Computed values

formula & symmetry & system & functional & result \\
\hline
NaAg$_{2}$In$_{5}$ & Immm, No. 71 & (001) face & r²SCAN & surface energy σ 0.46 J m-2 \\
Zr$_{2}$Se & Pnnm, No. 58 & (010) face & r²SCAN & surface energy σ 1.39 J m-2 \\
Sc4Ir7Ge6 & Im-3m & - & r²SCAN & total magnetic moment per atom 0.00 μB per atom \\
orthorhombic SiAs$_{2}$ & - & - & a fit to the RPA's screening (on r2SCAN's bands) & screening parameter μ 1.20 Å⁻¹ \\
AlPO4 & I-4 & - & r2SCAN+rVV10 & total magnetic moment per atom 0.00 μB per atom \\
SrAg$_{2}$In$_{3}$ & C2/m, No. 12 & (100) face & r²SCAN & WF 3.90 eV \\
Cu$_{3}$Si & P6$_{3}$/mmc, No. 194 & - & r²SCAN & V/N 11.6 Å3/atom \\
Ba$_{3}$Nb$_{2}$O$_{7}$ & I4/mmm, No. 139 & - & r²SCAN & phonon-limited resistivity at 300 K along the most conductive direction (r2SCAN, with any spin-orbit correction) 14.00 uOhm cm \\
Cu$_{3}$MgV$_{4}$O$_{14}$ & P1, No. 1 & - & r2SCAN+U with independent particles and r2SCAN+U's gap, at 589 nm & Δn at 589 nm (for hν < direct E$_{g}$) 0.309; real part of the refractive index at 589 nm (provided the direct gap exceeds the photon energy) 2.41 \\
Fe$_{2}$Co$_{2}$Al$_{7}$ & I4/mmm, No. 139 & - & r2SCAN, with independent particles & k (film, λ = 193 nm) 2.94; index of refraction of the film at 193 nm 1.56 \\
Hf3Sn & I4/mmm & - & r²SCAN & formation enthalpy -0.27 eV atom⁻¹ \\
Ag$_{3}$SbO$_{4}$ & P4$_{1}$, No. 76 & - & r²SCAN & D$_{calc}$ 7.58 g/cm^3; decomposition energy (negative if stable) 4 meV atom⁻¹; E$_{coh}$ 3.59 eV atom⁻¹ \\